{"compound": "RuIr₂NiSi₈", "space_group": "Cm, no. 8", "method": "WC", "density of states N(E) averaged over approximately EF ± 0.4 eV [states/eV per atom]": 0.360}
{"compound": "ordered Ta₀.₅Nb₀.₅C", "space_group": "P-6, no. 174", "method": "LAK", "density of states N(E) averaged over approximately EF ± 0.4 eV [states/eV per atom]": 0.421}
{"compound": "WTi2ReS8", "space_group": "P3m1", "method": "rev-vdW-DF2", "remark": "doubtful", "density of states N(E) averaged over approximately EF ± 0.4 eV [states/eV per atom]": 0.343, "spin polarisation in the vicinity of the Fermi level [%]": 11.26}
{"compound": "MnVNP", "space_group": "Cc, no. 9", "method": "GGA-PBEsol", "remark": "doubtful: the average over energy may be far from the value at the Fermi level itself, and can even change the other way", "density of states N(E) averaged over approximately EF ± 0.4 eV [states/eV per atom]": 0.776}
{"compound": "HfVN₂", "space_group": "P4/mmm, no. 123", "system": "no spin", "method": "LDA", "density of states N(E) averaged over approximately EF ± 0.4 eV [states/eV per atom]": 0.720}
{"compound": "Lu4PdGe8", "space_group": "Pmm2", "system": "at 5 GPa", "method": "r²SCAN", "density of states N(E) averaged over approximately EF ± 0.4 eV [states/eV per atom]": 0.305}
{"compound": "WCr₇N₈", "space_group": "P3m1, no. 156", "method": "RPBE", "density of states N(E) averaged over approximately EF ± 0.4 eV [states/eV per atom]": 0.634}
{"compound": "Sr₃Ru₂SnO₉", "space_group": "P4/mmm, no. 123", "method": "LDA", "density of states N(E) averaged over approximately EF ± 0.4 eV [states/eV per atom]": 0.632, "largest on-site spin moment [μ_B]": 0.000}
{"compound": "ordered Sn₀.₂₅Si₀.₂₅Ge₀.₅", "space_group": "Pm, no. 6", "system": "+1.5% biaxial strain in the (100) plane, other dimensions held", "method": "PW91", "density of states N(E) averaged over approximately EF ± 0.4 eV [states/eV per atom]": 0.065}
{"compound": "Ni4In5Ga3", "space_group": "P-43m", "system": "on the lattice of Pt4In5Ga3", "method": "AM05", "remark": "doubtful", "density of states N(E) averaged over approximately EF ± 0.4 eV [states/eV per atom]": 0.492}
{"compound": "ordered Si₀.₅Ge₂.₅Sb₄", "space_group": "Pm, no. 6", "method": "SCAN", "density of states N(E) averaged over approximately EF ± 0.4 eV [states/eV per atom]": 0.271}
{"compound": "CuCdO₂", "space_group": "P4/nmm, no. 129", "method": "revPBE", "density of states N(E) averaged over approximately EF ± 0.4 eV [states/eV per atom]": 0.420}
{"compound": "Nb3CrSe6", "space_group": "P6322", "method": "GGA-PBE", "density of states N(E) averaged over approximately EF ± 0.4 eV [states/eV per atom]": 0.281, "spin polarisation in the vicinity of the Fermi level [%]": 69.62, "largest on-site spin moment [μ_B]": 3.268}
{"compound": "TaNbW₂S₄Se₄", "space_group": "P-6m2, no. 187", "method": "r2SCAN+rVV10", "density of states N(E) averaged over approximately EF ± 0.4 eV [states/eV per atom]": 0.381}
{"compound": "TiMoN", "space_group": "F222, no. 22", "method": "GGA-PBE", "remark": "doubtful: the average over energy may be far from the value at the Fermi level itself, and can even change the other way", "density of states N(E) averaged over approximately EF ± 0.4 eV [states/eV per atom]": 0.624}
{"compound": "W₂CO", "space_group": "Cc, no. 9", "system": "at 6 GPa", "method": "GGA-PBE", "density of states N(E) averaged over approximately EF ± 0.4 eV [states/eV per atom]": 0.405}
{"compound": "Zr2TiN3", "space_group": "P2/m", "method": "GGA-PBEsol", "density of states N(E) averaged over approximately EF ± 0.4 eV [states/eV per atom]": 0.378}
{"compound": "ScB₅N₆", "space_group": "P-6m2, no. 187", "system": "on the lattice of AlB5N6", "method": "PBE+D3(BJ)", "density of states N(E) averaged over approximately EF ± 0.4 eV [states/eV per atom]": 0.095}
{"compound": "TiTaCo₂Si₂", "space_group": "Pmn2₁, no. 31", "system": "+1.5% uniaxial strain along [001], other dimensions held", "method": "GGA-PBEsol", "density of states N(E) averaged over approximately EF ± 0.4 eV [states/eV per atom]": 0.658, "energy relative to the unstrained structure [meV atom⁻¹]": 3.255, "σ_uniaxial (tensile > 0) [GPa]": 5.480}
{"compound": "CoInNi", "space_group": "P3m1, no. 156", "system": "on the lattice of CoAgNi", "method": "vdW-DF-cx", "density of states N(E) averaged over approximately EF ± 0.4 eV [states/eV per atom]": 1.181, "largest on-site spin moment [μ_B]": 1.438}
{"compound": "Zr₂WMoS₈", "space_group": "P3m1, no. 156", "system": "at 2 GPa", "method": "PBE+D3(BJ)", "remark": "doubtful", "density of states N(E) averaged over approximately EF ± 0.4 eV [states/eV per atom]": 0.162}
{"compound": "ReTcB₄", "space_group": "C2/m, no. 12", "system": "+1.5% biaxial strain in the (001) plane, other dimensions held", "method": "GGA-PBE", "density of states N(E) averaged over approximately EF ± 0.4 eV [states/eV per atom]": 0.228}
{"compound": "CuSe", "space_group": "Cmcm", "system": "+1.5% uniaxial strain along [001]", "method": "PBE+D3(BJ)", "density of states N(E) averaged over approximately EF ± 0.4 eV [states/eV per atom]": 0.346}
{"compound": "NbPt₃S₆Se₂", "space_group": "P2/m, no. 10", "method": "LDA", "remark": "doubtful", "density of states N(E) averaged over approximately EF ± 0.4 eV [states/eV per atom]": 0.368}
{"compound": "Re2WMoO12", "space_group": "P4mm", "system": "+1.6% biaxial strain in the (001) plane", "method": "GGA-PBEsol", "density of states N(E) averaged over approximately EF ± 0.4 eV [states/eV per atom]": 0.160, "energy relative to the unstrained structure [meV atom⁻¹]": 11.29, "average of the two in-plane principal stresses (tension taken as positive) [GPa]": 8.501}
{"compound": "Hf₂Zr₅N₇", "space_group": "C2/m, no. 12", "system": "+2.4% biaxial strain in the (010) plane, other dimensions held", "method": "GGA-PBEsol", "density of states N(E) averaged over approximately EF ± 0.4 eV [states/eV per atom]": 0.327, "energy relative to the unstrained structure [meV atom⁻¹]": 24.86, "average of the two in-plane principal stresses (tension taken as positive) [GPa]": 13.73}
{"compound": "Ge₁₁C", "space_group": "P3m1, no. 156", "method": "GGA-PBEsol", "density of states N(E) averaged over approximately EF ± 0.4 eV [states/eV per atom]": 0.092}
{"compound": "Li₅CdAg₆Sn₄", "space_group": "Fmm2, no. 42", "system": "-2% uniaxial strain along [001]", "method": "GGA-PBE", "density of states N(E) averaged over approximately EF ± 0.4 eV [states/eV per atom]": 0.275, "energy relative to the unstrained structure [meV atom⁻¹]": 1.440, "σ_uniaxial (tensile > 0) [GPa]": -1.177}
{"compound": "InB₆Sb₇", "space_group": "R3m, no. 160", "method": "SCAN", "density of states N(E) averaged over approximately EF ± 0.4 eV [states/eV per atom]": 0.184}
{"compound": "CdNi₂O₄", "space_group": "Fd-3m, no. 227", "system": "+0.75% biaxial strain in the (110) plane", "method": "GGA-PBEsol", "density of states N(E) averaged over approximately EF ± 0.4 eV [states/eV per atom]": 0.544, "spin polarisation in the vicinity of the Fermi level [%]": 69.07, "largest on-site spin moment [μ_B]": 0.741, "energy relative to the unstrained structure [meV atom⁻¹]": 0.627, "average of the two in-plane principal stresses (tension taken as positive) [GPa]": 1.461}
{"compound": "Hf2Nb2Mo2C5", "space_group": "Cm", "system": "-0.8% biaxial strain in the (001) plane", "method": "LDA", "density of states N(E) averaged over approximately EF ± 0.4 eV [states/eV per atom]": 0.353}
{"compound": "Co₄B₃", "space_group": "C2/c, no. 15", "system": "at 2.5 GPa", "method": "r²SCAN", "density of states N(E) averaged over approximately EF ± 0.4 eV [states/eV per atom]": 0.757, "spin polarisation in the vicinity of the Fermi level [%]": -52.92, "largest on-site spin moment [μ_B]": 1.050}